crystal  case  method  remark  log10 of the surface reaction rate constant relative to the adsorbed state, k in s⁻¹, T = 250 °C
a-HfO2 (6.7 OH/nm²)  reaction O-H* + acetone → O-(acetone·H)*, 1.19 nm² surface unit cell, gas-phase pressure of 10 Pa  transition-state theory on optB88-vdW//r2SCAN+rVV10  r2SCAN+rVV10 missed its lab check on sticking probabilities; a lower path may exist; one patch of a glass that a learned potential made; with estimated vibrations  2.3